First-principles data

[a dielectric-dependent hybrid with spin–orbit coupling] β-Al0.75Ga1.25O3/β-Al0.5In0.25Ga1.25O3 on β-Ga2O3(−201) (remark: this method failed a lab check: barrier for holes): valence band offset of β-Al₀.₇₅Ga₁.₂₅O₃ with respect to β-Al₀.₅In₀.₂₅Ga₁.₂₅O₃ = -0.268 eV
[r2SCAN+rVV10] P42/nmc ZrO2(001) on P63mc MoN(10-10) (remark: an idealized interface; this method failed its lab check): high-frequency (clamped-ion) inverse interface capacitance = -1.0 m²/F, interface contribution to EOT (frozen ions) = -0.3 Å
[r2SCAN+rVV10] orthorhombic Na₂PtO₂ (011) deposited on rhombohedral AlF₃ (011̄2): work per unit area to separate the interface into two free surfaces = 0.42 J/m², shortest interatomic distance across the interface = 2.12 Å, interfacial dipole = -1.28 eV
[r2SCAN+rVV10 with HSE06 band edges] tetragonal CuAlS₂ (110)/cubic Si (110) interface, fit 2 (remark: not checked against measurements): valence band offset of CuAlS₂ with respect to Si = -1.24 eV, conduction band offset of CuAlS₂ with respect to Si = 0.78 eV
[r2SCAN with HSE06 band edges] film of VPt₂ on CdZnTe₂ (001) (remark: this method failed its lab check): barrier height Φ_Bn = 0.76 eV, barrier height Φ_Bp = 0.72 eV
[a dielectric-dependent hybrid with spin–orbit coupling] β-(AlₓGa₁₋ₓ)₂O₃ (x = 0.75)/β-(AlₓGa₁₋ₓ)₂O₃ (x = 0.375) heterostructure, coherently strained to (2̄01)-oriented β-Al₁.₅Ga₀.₅O₃ (remark: this method failed a lab check: barrier for holes): valence band offset of β-Al₁.₅Ga₀.₅O₃ with respect to β-Al₀.₇₅Ga₁.₂₅O₃ = -0.248 eV
[r2SCAN+rVV10] Pm-3m MgAg(111) on Imma SiB3(110): shortest interatomic distance across the interface = 2.29 Å, interfacial dipole = -0.56 eV
[r2SCAN+rVV10] cubic CdS (100)/tetragonal MgGeP₂ (001) interface (remark: not checked against measurements): valence band offset of CdS with respect to MgGeP₂ = -0.42 eV, conduction band offset of CdS with respect to MgGeP₂ = -0.58 eV
[r2SCAN+rVV10] Mo(110) on RuO2(101) (rutile structure) (remark: this method failed its lab check): reversible work per unit area to separate the interface into two free surfaces = 4.57 J/m², adhesion work (no more than twice the surface energy of the metal) = 4.57 J/m², contact angle (CA) = 69 °
[dielectric-dependent PBE0] a-SiO₀.₄₄N₁.₀₄ in contact with GaSb (remark: a learned potential made the glass; this method failed its lab check): theoretical E_g of the dielectric = 5.788 eV
[r2SCAN+rVV10] Cu(111) on Ti-ended CaTiO3(010) (orthorhombic perovskite structure) (remark: this method failed a lab check: a work of adhesion's change between two substrates): reversible work per unit area to separate the interface into two free surfaces = 1.16 J/m², adhesion work (no more than twice the surface energy of the metal) = 1.16 J/m², contact angle (CA) = 112 °
[r²SCAN] interfacial Cl_i in GaP/Si(001), sheet concentration of 1.69×10¹⁴ atoms/cm²: segregation energy from bulk Si = -0.04 eV
[r2SCAN+rVV10 with HSE06 band edges] tetragonal TaRu (101) on orthorhombic Ag₂GeO₃ (011) (remark: this method failed a lab check: a barrier's change between two metals on one substrate): barrier height Φ_Bn = -0.17 eV, barrier height Φ_Bp = 1.41 eV
[r2SCAN+rVV10] tetragonal NbPd₃ (112) deposited on rhombohedral CuAlO₂ (112̄0): shortest interatomic distance across the interface = 1.98 Å, interfacial dipole = 1.39 eV
[r2SCAN+rVV10] Os(0001) on Pb-ended PbTiO3(100) (tetragonal perovskite structure) (remark: this method failed a lab check: a work of adhesion's change between two substrates): reversible work per unit area to separate the interface into two free surfaces = 1.04 J/m², adhesion work (no more than twice the surface energy of the metal) = 1.04 J/m², contact angle (CA) = 136 °
[a dielectric-dependent hybrid with spin–orbit coupling] KTaO₃/CaHfO₃ heterostructure, coherently strained to (001)-oriented KTaO₃ (remark: this method failed a lab check: barrier for electrons): conduction band offset of CaHfO₃ with respect to KTaO₃ = 2.660 eV
[r2SCAN+rVV10] tetragonal Ti₂N (111) deposited on TiSi₂ (111) [Fddd]: work per unit area to separate the interface into two free surfaces = 3.33 J/m², shortest interatomic distance across the interface = 1.87 Å, work function of Ti₂N minus that of TiSi₂ = -0.27 eV
[r2SCAN+rVV10] monolayer MoTe2 on VS2: W_ad (unrelaxed) = 0.343 J/m², interface distance d = 3.436 Å, contact work function = 5.680 eV, sheet-induced vacuum level shift = -0.659 eV
[r2SCAN+rVV10 with HSE06 band edges] tetragonal CdSiAs₂ (110)/rhombohedral NaYS₂ (0001) interface: valence band offset of CdSiAs₂ with respect to NaYS₂ = 0.12 eV, conduction band offset of CdSiAs₂ with respect to NaYS₂ = -1.61 eV
[r2SCAN+rVV10] P4132 Ta3Al2C(100) on C2/c LaNbO4(110) (remark: this method failed a lab check: work of separation): work per unit area to separate the interface into two free surfaces = 1.58 J/m²
[r2SCAN+rVV10] AgMg (110) coating on B-terminated aluminium diboride-type HfB₂ (0001): reversible work per unit area to separate the interface into two free surfaces = 3.21 J/m², adhesion work (no more than twice the surface energy of the metal) = 2.18 J/m², contact angle (CA) = 0 °, interface spacing = 2.02 Å
[r2SCAN with HSE06 band edges] RhAs on InAs(001) (remark: this method failed its lab check): barrier height Φ_Bn = -0.23 eV, barrier height Φ_Bp = 0.48 eV
[HSE] Ti in place of Ni at the interface of NiGe(010) on Ge(001), 1.55×10¹⁴ per cm² (remark: a coarse k-mesh; an idealized interface; the same calculation in r2SCAN failed its lab check): electron Schottky barrier height shift, doped minus undoped = 0.00 eV
[r²SCAN] H interstitial at the MoSi₂(110)/Si(111) interface, sheet concentration of 1.95×10¹⁴ atoms/cm² (remark: the contact is strongly strained; an idealized interface; this method failed its lab check): interstitial site energy in the bulk-like region of Si, referenced to the main interfacial site = 1.58 eV, interfacial interstitial energy relative to the main interface site = 0.00 eV, interstitial site energy in the bulk-like region of MoSi₂, referenced to the main interfacial site = 1.32 eV
[r2SCAN+rVV10] HfS2 on WSe2: interlayer binding energy per unit area = 15.64 meV/Å², interlayer separation = 3.473 Å, interfacial dipole = 0.066 eV
[r2SCAN+rVV10] rhombohedral PtTe (0001) deposited on monoclinic TiO (001): work per unit area to separate the interface into two free surfaces = 1.47 J/m², shortest interatomic distance across the interface = 2.73 Å, work function of PtTe minus that of TiO = 1.80 eV
[r²SCAN] film of HfGa₃ on β-Ga₂O₃ (001): interface energy E_int = 0.02 J/m²
[r2SCAN+rVV10] tetragonal Ir₃Si (101) deposited on hexagonal CdBr₂ (0001) [4H polytype] (remark: this method failed a lab check: work of separation): work per unit area to separate the interface into two free surfaces = 0.40 J/m²
[HSE06 with spin–orbit coupling] AlSb/In0.25Ga0.75As0.4375Sb0.5625 on InAs(001): conduction band offset of In₀.₂₅Ga₀.₇₅As₀.₄₃₇₅Sb₀.₅₆₂₅ with respect to AlSb = -0.849 eV, valence band offset of AlSb with respect to In₀.₂₅Ga₀.₇₅As₀.₄₃₇₅Sb₀.₅₆₂₅ = -0.268 eV, theoretical band gap E_g of AlSb = 1.419 eV, theoretical band gap E_g of In₀.₂₅Ga₀.₇₅As₀.₄₃₇₅Sb₀.₅₆₂₅ = 0.303 eV
[r2SCAN+rVV10] P42/mnm TaO2(101) on Cmc21 BaZnF4(110): shortest interatomic distance across the interface = 1.84 Å, interfacial dipole = 0.79 eV
[r2SCAN+rVV10 with HSE06 band edges] cubic Ti₃AlN (110) on cubic Sc₄C₃ (110) (remark: this method failed a lab check: a barrier's change between two metals on one substrate): barrier height Φ_Bn = 0.44 eV, barrier height Φ_Bp = 0.53 eV
[r2SCAN+rVV10 with HSE06 band edges] monoclinic Ta₂O₅ (100)/cubic BAs (110) interface: valence band offset of Ta₂O₅ with respect to BAs = -3.86 eV, conduction band offset of Ta₂O₅ with respect to BAs = -0.93 eV